crystal & space group & case & functional & remark & result \\
\hline
tetragonal ordered Sc0.875In0.125N & I4/mmm & - & LDA & doubtful: it includes the strain energy of another functional's geometry & formation energy -2.08 eV/atom \\
orthorhombic La2ZnCu3 & Pmm2 & - & PET-OMat-S (machine-learned potential) & - & shear modulus (Hill average) 13.50 GPa; Young's modulus (Hill average) 37.68 GPa; Poisson's ratio (Hill average) 0.396; longitudinal speed of sound in a polycrystal 3.351 km/s; transverse speed of sound in a polycrystal 1.392 km/s; elastic Debye temperature 169.4 K \\
triclinic La3YAg4Te8 & P1 & - & MACE-MPA-0+D3(BJ) (machine-learned potential) & - & shear modulus (Hill average) 19.84 GPa; Young's modulus (Hill average) 51.07 GPa; highest zone-centre vibration of the computed cell 172.9 cm⁻¹; energy of mixing from YAgTe2 and LaAgTe2 in the P212121 structure 3.314 meV/atom; Poisson's ratio (Hill average) 0.287; longitudinal speed of sound in a polycrystal 3.160 km/s \\
TaGeAs & I4mm & - & HSE06 & - & bulk modulus 159 GPa \\
ScRhZn4 & F-43m & +2.4% uniaxial strain along [001], other dimensions held & SevenNet-0 (machine-learned potential) & - & energy relative to the unstrained cell 2.945 meV/atom; uniaxial stress, positive in tension 2.499 GPa \\
IrTeCl & P3m1 & - & rMGGAC & - & hole mass (harmonic mean over directions) 1.128 m_e \\
In2Ga3P4Sb & R3m & - & PBE0 & - & calculated band gap 0.99 eV \\
Ni4PdPt3 & I4/mmm & - & PET-OMat-S (machine-learned potential) & - & shear modulus (Hill average) 80.35 GPa; Young's modulus (Hill average) 213.0 GPa; elastic constant C11 325.8 GPa; elastic constant C12 130.7 GPa; elastic constant C13 168.3 GPa; elastic constant C33 248.3 GPa \\
tetragonal Ti2CoAl3 & P4/mmm & lattice parameters set to Mn2CoAl3 values & MVS & - & calculated band gap 0.00 eV \\
hexagonal ZrTiCSe & P-6m2 & - & HISS & - & calculated band gap 0.00 eV \\
monoclinic Zn2Si2Bi3Sb & C2 & - & PBEsol & - & formation energy 0.20 eV/atom \\
rhombohedral ordered Ca2NCl0.5I0.5 & R-3m & - & r2SCAN+D3(BJ)-ATM & - & lowest optical phonon at the zone centre (negative if imaginary) 66.85 cm⁻¹; mean electronic relative permittivity 4.753; long-wavelength refractive index (mean over directions) 2.180; birefringence (extraordinary less ordinary index) -0.055 \\